Simulation summary

1. 4H-SiC, F_C–Ga_Si pair, 4H polytype, +2 charge state, C1 symmetry: HSE06 at r2SCAN's lattice defect bond length d_F-Si (shortest) 1.857 Å
2. SiH4 coadsorbed with a pre-existing acetylacetonate adlayer (1.9 acac per nm²) on a Ni/Si-terminated NiSi(111) slab, 1.54 nm² cell, acac: acetylacetonate: RPBE//rev-vdW-DF2 (remark: the same calculation in rev-vdW-DF2 missed its lab check on clean surfaces; the clean surface's cell may differ in width) weakening of adsorption relative to the clean surface (positive if weaker) 0.07 eV